{"formula": "hexagonal Sc (scandium)", "sg": "P6_3/mmc, hexagonal", "case": "mode I cleavage on (10-11)", "xc": "r²SCAN", "remark": "this method missed its lab check; a lower, probably false magnetic state was set aside; leaves out plastic flow and lattice trapping", "Griffith fracture toughness K_Ic (min. over crack front orientations) [MPa m^0.5]": 0.442, "Griffith fracture toughness K_Ic (max. over crack front orientations) [MPa m^0.5]": 0.454}
{"formula": "tetragonal Pt2Si (diplatinum silicide)", "sg": "I4/mmm, tetragonal", "case": "mode I cleavage on (001)", "xc": "r²SCAN", "remark": "this method missed its lab check; leaves out plastic flow and lattice trapping", "Griffith fracture toughness K_Ic (min. over crack front orientations) [MPa m^0.5]": 0.76, "Griffith fracture toughness K_Ic (max. over crack front orientations) [MPa m^0.5]": 0.79}
{"formula": "cubic Nb (columbium)", "sg": "Im-3m, cubic", "case": "mode I cleavage on (211)", "xc": "r²SCAN", "remark": "this method missed its lab check; r2SCAN probably overstates the clean faces' magnetism; leaves out plastic flow and lattice trapping", "Griffith fracture toughness K_Ic (min. over crack front orientations) [MPa m^0.5]": 0.59, "Griffith fracture toughness K_Ic (max. over crack front orientations) [MPa m^0.5]": 0.62}
{"formula": "hexagonal TiB2 (titanium diboride)", "sg": "P6/mmm, hexagonal", "case": "mode I cleavage on (11-20), structure type: AlB2", "xc": "r²SCAN", "remark": "this method missed its lab check; leaves out plastic flow and lattice trapping", "Griffith fracture toughness K_Ic (min. over crack front orientations) [MPa m^0.5]": 2.29, "Griffith fracture toughness K_Ic (max. over crack front orientations) [MPa m^0.5]": 2.38}